crystal, system, theory, remark, result
the reaction HCOOH* → CHOH* + O* on Ru(0001) precovered with 5.9 CH3 per nm², 1.02 nm² cell, harmonic transition-state theory on r²SCAN+rVV10//rev-vdW-DF2, the same calculation in rev-vdW-DF2 missed its lab check on clean surfaces' barriers, decadic logarithm of the forward rate coefficient in s⁻¹ at 200 °C 2.6; decadic logarithm of the forward rate coefficient in s⁻¹ at 300 °C 4.2; decadic logarithm of the forward rate coefficient in s⁻¹ at 400 °C 5.4
cyclo[CH₂CH₂CH₂CH₂CH]* + * → cyclo[CH₂CH₂CH₂CHCH]* + H* on Mo/Si-terminated MoSi₂(110) of the tetragonal polymorph, -, harmonic transition-state theory on RPBE//rev-vdW-DF2, "only an estimate, as no saddle converged", "decadic logarithm of the forward rate coefficient in s⁻¹ at 200 °C 6.8; decadic logarithm of the forward rate coefficient in s⁻¹ at 300 °C 7.9; decadic logarithm of the forward rate coefficient in s⁻¹ at 400 °C 8.6; log10 of the site-normalized backward rate constant in s⁻¹ at unit coverages, 300 °C 9.7"
the reaction N2O* → NO* + N* on Mo(110) precovered with 1.7 C6H6 per nm², 1.75 nm² cell, harmonic transition-state theory on r²SCAN+rVV10//rev-vdW-DF2, "the same calculation in rev-vdW-DF2 missed its lab check on clean surfaces' barriers; an adsorbed state may be short-lived; it may split as it lands; the barrier may be too high, as the path starts above the reactants' lowest state; the layer rearranges into a higher form than its reference, and a lower one may exist; a lower path, on which other bonds change too, may exist", decadic logarithm of the forward rate coefficient in s⁻¹ at 200 °C 4.6; decadic logarithm of the forward rate coefficient in s⁻¹ at 300 °C 6.1; decadic logarithm of the forward rate coefficient in s⁻¹ at 400 °C 7.2
the reaction CHOH* → HCO* + H* on N-terminated ε-TaN(10-11), -, harmonic transition-state theory on optB88-vdW//rev-vdW-DF2, the same calculation in rev-vdW-DF2 missed its lab check on barriers, "decadic logarithm of the forward rate coefficient in s⁻¹ at 200 °C 8.3; decadic logarithm of the forward rate coefficient in s⁻¹ at 300 °C 9.1; decadic logarithm of the forward rate coefficient in s⁻¹ at 400 °C 9.6; log10 of the site-normalized backward rate constant in s⁻¹ at unit coverages, 300 °C -8.7"
surface reaction CH₃OH_ads → CH₃O_ads + H_ads on Rh(111) with 11.9 × 10¹⁴ cm⁻² of preadsorbed F, periodic surface cell of 1.01 square nanometres, harmonic transition-state theory on r²SCAN+rVV10//rev-vdW-DF2, the same calculation in rev-vdW-DF2 missed its lab check on clean surfaces' barriers; the slab's lower magnetic state isn't used, "decadic logarithm of the forward rate coefficient in s⁻¹ at 200 °C -8.1; decadic logarithm of the forward rate coefficient in s⁻¹ at 300 °C -4.3; decadic logarithm of the forward rate coefficient in s⁻¹ at 400 °C -1.6; log10 of the site-normalized backward rate constant in s⁻¹ at unit coverages, 300 °C 7.8; base-10 logarithm of the reaction probability per incident gas molecule at 300 °C, if not blocked by the layer -7.7"
the reaction CH2C(N)NC* → CH2CN* + CN* on Al/Ru-terminated RuAl(110), -, harmonic transition-state theory on r²SCAN+rVV10//rev-vdW-DF2, the same calculation in rev-vdW-DF2 missed its lab check on barriers; the slab's lower magnetic state isn't used, "decadic logarithm of the forward rate coefficient in s⁻¹ at 200 °C 4.1; decadic logarithm of the forward rate coefficient in s⁻¹ at 300 °C 5.9; decadic logarithm of the forward rate coefficient in s⁻¹ at 400 °C 7.2; log10 of the site-normalized backward rate constant in s⁻¹ at unit coverages, 300 °C 3.1"
decomposition of surface-bound (CH₃)₂NNH₂ to surface-bound CH₃N(CH₂)NH₂ and H on Ir(111) with 2.9 coadsorbed PF₃ per nm², periodic surface cell of 1.03 square nanometres, harmonic transition-state theory on r²SCAN+rVV10//rev-vdW-DF2, "the same calculation in rev-vdW-DF2 missed its lab check on clean surfaces' barriers; may be too fast, as any rise to the separated fragments isn't counted", decadic logarithm of the forward rate coefficient in s⁻¹ at 200 °C 4.4; decadic logarithm of the forward rate coefficient in s⁻¹ at 300 °C 5.9; decadic logarithm of the forward rate coefficient in s⁻¹ at 400 °C 6.9
reaction H2* → 2 H* on Ru/Si-terminated CsCl-type RuSi(110) precovered with 14.4 H per nm², periodic surface cell of 0.97 square nanometres, harmonic transition-state theory on r²SCAN+rVV10//rev-vdW-DF2, the same calculation in rev-vdW-DF2 missed its lab check on clean surfaces' barriers; getting through the layer probably has a higher barrier, "decadic logarithm of the forward rate coefficient in s⁻¹ at 200 °C 12.0; decadic logarithm of the forward rate coefficient in s⁻¹ at 300 °C 11.6; decadic logarithm of the forward rate coefficient in s⁻¹ at 400 °C 11.3; log10 of the site-normalized backward rate constant in s⁻¹ at unit coverages, 300 °C 12.1; base-10 logarithm of the reaction probability per incident gas molecule at 300 °C, if not blocked by the layer -0.4"
conversion of the ring species cyclo[C(CF₃)CHC(CF₃)OSiHO]* to cyclo[C(CF₃)CHC(CF₃)OSiO]* with release of H* onto Cu(111), -, harmonic transition-state theory on r²SCAN+rVV10//rev-vdW-DF2, the same calculation in rev-vdW-DF2 missed its lab check on barriers, "decadic logarithm of the forward rate coefficient in s⁻¹ at 200 °C 8.4; decadic logarithm of the forward rate coefficient in s⁻¹ at 300 °C 9.4; decadic logarithm of the forward rate coefficient in s⁻¹ at 400 °C 10.1; log10 of the site-normalized backward rate constant in s⁻¹ at unit coverages, 300 °C 11.3"
decomposition of chemisorbed or physisorbed SiF₂I to surface-bound SiF₂ and I on Co/Si-terminated CoSi₂(110), -, harmonic transition-state theory on optB88-vdW//rev-vdW-DF2, the same calculation in rev-vdW-DF2 missed its lab check on barriers, "decadic logarithm of the forward rate coefficient in s⁻¹ at 200 °C 11.7; decadic logarithm of the forward rate coefficient in s⁻¹ at 300 °C 11.9; decadic logarithm of the forward rate coefficient in s⁻¹ at 400 °C 12.1; log10 of the site-normalized backward rate constant in s⁻¹ at unit coverages, 300 °C 12.4"
decomposition of Al(C₂H₅)₃* to Al(C₂H₅)₂* + C₂H₅* on Al-terminated Al₃Ta(110) with an overlayer of 17.2 Al atoms nm⁻², periodic surface cell of 1.4 square nanometres, harmonic transition-state theory on rev-vdW-DF2, "this method missed its lab check on clean surfaces' barriers; the surface itself rearranges; may be too fast, as any rise to the separated fragments isn't counted", decadic logarithm of the forward rate coefficient in s⁻¹ at 200 °C 10.0; decadic logarithm of the forward rate coefficient in s⁻¹ at 300 °C 10.4; decadic logarithm of the forward rate coefficient in s⁻¹ at 400 °C 10.7; log10 of the fraction of gas-phase collisions with the surface that lead to reaction at 300 °C -0.1
reaction SiH3N(CH3)2* → N(CH3)2* + SiH3* on Ni/Si-terminated NiSi(111) precovered with 1.9 (EtCp) per nm², periodic surface cell of 1.54 square nanometres, harmonic transition-state theory on RPBE//rev-vdW-DF2, "may be too fast, as any rise to the separated fragments isn't counted; the reactant is unbound in this method, so this means little", decadic logarithm of the forward rate coefficient in s⁻¹ at 200 °C 10.3; decadic logarithm of the forward rate coefficient in s⁻¹ at 300 °C 10.7; decadic logarithm of the forward rate coefficient in s⁻¹ at 400 °C 10.9
Al(N(CH₃)₂)3* → Al(N(CH₃)₂)2* + N(CH₃)₂* at the Al-terminated NiAl (100) surface, -, harmonic transition-state theory on RPBE//rev-vdW-DF2, -, "decadic logarithm of the forward rate coefficient in s⁻¹ at 200 °C 7.8; decadic logarithm of the forward rate coefficient in s⁻¹ at 300 °C 8.8; decadic logarithm of the forward rate coefficient in s⁻¹ at 400 °C 9.5; log10 of the site-normalized backward rate constant in s⁻¹ at unit coverages, 300 °C 7.2; log10 of the fraction of gas-phase collisions with the surface that lead to reaction at 300 °C 0.0"
NH₃* + I* → NH₂* + HI* on Al-terminated D0₂₃-ZrAl₃(110), -, harmonic transition-state theory on RPBE//rev-vdW-DF2, -, "log10 of the forward rate coefficient in s⁻¹ per surface site at 200 °C, for unit coverages of the reactants -7.6; log10 of the forward rate coefficient in s⁻¹ per surface site at 300 °C, for unit coverages of the reactants -4.2; log10 of the forward rate coefficient in s⁻¹ per surface site at 400 °C, for unit coverages of the reactants -1.8; log10 of the site-normalized backward rate constant in s⁻¹ at unit coverages, 300 °C 4.7"
surface reaction SiIN(CH₃)₂_ads → SiN(CH₃)₂_ads + I_ads on C54-type TiSi₂(131) terminated by both Si and Ti atoms (axis convention a < b < c), -, harmonic transition-state theory on rev-vdW-DF2, this method missed its lab check on barriers; a bond is so stretched that an adsorbate may be little more than its pieces, decadic logarithm of the forward rate coefficient in s⁻¹ at 200 °C 8.8; decadic logarithm of the forward rate coefficient in s⁻¹ at 300 °C 9.5; decadic logarithm of the forward rate coefficient in s⁻¹ at 400 °C 10.0
reaction Cu(iPr-amd)* → Cu* + iPr-amd* on Al-terminated θ-CuAl2(001) precovered with 2.7 CH3CH(CH2)CH3 per nm², "1.83 nm² cell, iPr-amd: N,N'-diisopropylacetamidinate", harmonic transition-state theory on RPBE//rev-vdW-DF2, "the surface itself rearranges; the layer rearranges into a lower form than its reference; counts from the reactant's rearranged layer; the search may have missed a lower arrangement of the layer; may be too fast, as any rise to the separated fragments isn't counted", decadic logarithm of the forward rate coefficient in s⁻¹ at 200 °C 1.8; decadic logarithm of the forward rate coefficient in s⁻¹ at 300 °C 3.6; decadic logarithm of the forward rate coefficient in s⁻¹ at 400 °C 4.9
the reaction HfHCpN* → HfH(Cp)* + N* on Hf/N-terminated HfN(100), -, harmonic transition-state theory on rev-vdW-DF2, this method missed its lab check on barriers, "decadic logarithm of the forward rate coefficient in s⁻¹ at 200 °C -17.4; decadic logarithm of the forward rate coefficient in s⁻¹ at 300 °C -12.1; decadic logarithm of the forward rate coefficient in s⁻¹ at 400 °C -8.4; log10 of the site-normalized backward rate constant in s⁻¹ at unit coverages, 300 °C 10.0"
the reaction Si3H8* → SiH3SiH2* + SiH3* on Co/Si-terminated CoSi(100) precovered with 1.9 (EtCp) per nm², 1.56 nm² cell, harmonic transition-state theory on RPBE//rev-vdW-DF2, it may split as it lands, decadic logarithm of the forward rate coefficient in s⁻¹ at 200 °C 7.6; decadic logarithm of the forward rate coefficient in s⁻¹ at 300 °C 8.5; decadic logarithm of the forward rate coefficient in s⁻¹ at 400 °C 9.1
reaction Ni(CH3C(CH2)CH3)Cl* → NiCl* + CH3C(CH2)CH3* on Al-terminated Ni2Al3(10-11), -, harmonic transition-state theory on rev-vdW-DF2, this method missed its lab check on barriers, "decadic logarithm of the forward rate coefficient in s⁻¹ at 200 °C 6.5; decadic logarithm of the forward rate coefficient in s⁻¹ at 300 °C 7.8; decadic logarithm of the forward rate coefficient in s⁻¹ at 400 °C 8.8; log10 of the site-normalized backward rate constant in s⁻¹ at unit coverages, 300 °C 4.6"
the reaction MoOBr3* → MoOBr2* + Br* on Si-terminated Mo5Si3(110), -, harmonic transition-state theory on r²SCAN+rVV10//rev-vdW-DF2, "the same calculation in rev-vdW-DF2 missed its lab check on barriers; the barrier may be too low, as DFT didn't follow the whole path", "decadic logarithm of the forward rate coefficient in s⁻¹ at 200 °C 9.9; decadic logarithm of the forward rate coefficient in s⁻¹ at 300 °C 10.3; decadic logarithm of the forward rate coefficient in s⁻¹ at 400 °C 10.6; log10 of the site-normalized backward rate constant in s⁻¹ at unit coverages, 300 °C 2.2"
the reaction Rh(CH2CHCH2)(CO)2* → Rh(CH2CHCH2)(CO)* + CO* on Si-terminated MnP-type RhSi(011) (axes b < a < c) precovered with 7.6 I per nm², 1.58 nm² cell, harmonic transition-state theory on RPBE//rev-vdW-DF2, "an adsorbed state may be short-lived; may be too fast, as any rise to the separated fragments isn't counted; the reactant is unbound in this method, so this means little", decadic logarithm of the forward rate coefficient in s⁻¹ at 200 °C 1.3; decadic logarithm of the forward rate coefficient in s⁻¹ at 300 °C 3.5; decadic logarithm of the forward rate coefficient in s⁻¹ at 400 °C 5.0
the reaction ScCp2Cl* → ScCpCl* + (Cp)* on Al/Sc-terminated Al3Sc(111) precovered with 10.3 Sc per nm², 2.03 nm² cell, harmonic transition-state theory on r²SCAN+rVV10//rev-vdW-DF2, "the same calculation in rev-vdW-DF2 missed its lab check on clean surfaces' barriers; the program warned about an electronic state; an adsorbed state may be short-lived; it may split as it lands; may include the slab's own magnetism; DFT didn't follow the whole path; may be too fast, as any rise to the separated fragments isn't counted", decadic logarithm of the forward rate coefficient in s⁻¹ at 200 °C 9.2; decadic logarithm of the forward rate coefficient in s⁻¹ at 300 °C 9.9; decadic logarithm of the forward rate coefficient in s⁻¹ at 400 °C 10.4
Al(N(CH₃)₂)3I(a) → Al(N(CH₃)₂)3(a) + I(a) on Al/Cu-terminated η2-CuAl(001) in the b < c < a setting, -, harmonic transition-state theory on r²SCAN+rVV10//rev-vdW-DF2, the same calculation in rev-vdW-DF2 missed its lab check on barriers, "decadic logarithm of the forward rate coefficient in s⁻¹ at 200 °C 3.2; decadic logarithm of the forward rate coefficient in s⁻¹ at 300 °C 5.0; decadic logarithm of the forward rate coefficient in s⁻¹ at 400 °C 6.4; log10 of the site-normalized backward rate constant in s⁻¹ at unit coverages, 300 °C 3.2"